DFT results

According to r²SCAN+rVV10, TDMAHf adsorbed on clean InAs(110) (molecular adsorption, coverage 0.64 nm⁻²) has a shortest Hf_ads–As_surf bond distance of 2.97 Å, a shortest N_ads–In_surf bond distance of 2.31 Å, a largest Δr(Hf–N) upon adsorption of 0.159 Å and a largest Δr(C–N) upon adsorption of 0.024 Å.